formula	space group	theory	volume [Å^3/atom]
ScGeS<sub>3</sub>	C2/m	r²SCAN+rVV10	22